Computed values

When monoclinic ScGa₂N₃ (space group C2/m) (ISPIN = 1) is calculated with DFT-r2SCAN, the volume is 10.1 Å^3/atom.
We ran r2SCAN+rVV10 on orthorhombic AgNbSiS₄ (space group Pnma) and found that its volume is 19.4 Å^3/atom.
When orthorhombic La₂Ge₂VN₅ (space group P2₁2₁2₁) is calculated with DFT-r2SCAN, the volume is 15.8 Å^3/atom.
We ran DFT-r2SCAN on orthorhombic ScZr₃N₅ (space group Pbam) and found that its volume is 12.3 Å^3/atom.
We ran r2SCAN+rVV10 on monoclinic La₂FeRhTe₆ (space group P2₁/c) and found that its volume is 27.1 Å^3/atom.
When Zr6SnSi2 (space group P-62c) is calculated with DFT-r2SCAN, the volume is 20.9 Å^3/atom.
When monoclinic InAl₃N₄ (space group Cm) is calculated with DFT-r2SCAN, the volume is 11.6 Å^3/atom.
We ran DFT-r2SCAN on hexagonal MnGe (space group P6/mmm) and found that its volume is 15.2 Å^3/atom.
We ran r2SCAN+rVV10 on monoclinic CSb₇ (space group C2/m) and found that its volume is 28.1 Å^3/atom.
When tetragonal Li₂HgS₂ (space group I4/mmm) is calculated with r2SCANh, the volume is 26.4 Å^3/atom.
When orthorhombic Na₂MnO₄ (space group Cmcm) is calculated with r2SCAN+U, the volume is 13.4 Å^3/atom.
We ran r2SCAN+rVV10 on Ba4Sb2S (space group I-42d) and found that its volume is 38.0 Å^3/atom.
We ran DFT-r2SCAN on orthorhombic ScSbF₆ (space group Pna2₁) and found that its volume is 15.7 Å^3/atom.
When Mn2Au3Si (space group P4/nmm) is calculated with DFT-r2SCAN, the volume is 16.1 Å^3/atom.
When SrCr3Ga5 (space group P4/nmm) is calculated with DFT-r2SCAN, the volume is 18.1 Å^3/atom.
When orthorhombic FeAsTe (space group P2₁2₁2) is calculated with DFT-r2SCAN, the volume is 17.9 Å^3/atom.
We ran DFT-r2SCAN on Y3Ni2Al3O12 (space group R-3) and found that its volume is 11.0 Å^3/atom.
When triclinic Sr₃CoNbN₄ (space group P-1) is calculated with DFT-r2SCAN, the volume is 19.7 Å^3/atom.
When monoclinic Sc₂GeSe₅ (space group C2/c) is calculated with r2SCAN+rVV10, the volume is 24.0 Å^3/atom.
When monoclinic Sn₂GeAs₄ (space group C2/m) (ISPIN = 1) is calculated with r2SCAN+rVV10, the volume is 26.6 Å^3/atom.
When rhombohedral LiInSe₂ (space group R-3m) is calculated with DFT-r2SCAN, the volume is 21.7 Å^3/atom.
We ran DFT-r2SCAN on trigonal ZnScO₂ (space group P3m1) and found that its volume is 12.5 Å^3/atom.
We ran DFT-HSE06 on MnFe2F8 (space group Cmmm) and found that its volume is 13.6 Å^3/atom.
We ran r2SCAN+rVV10 on Mo2MnIr9 (space group R-3m) and found that its volume is 14.2 Å^3/atom.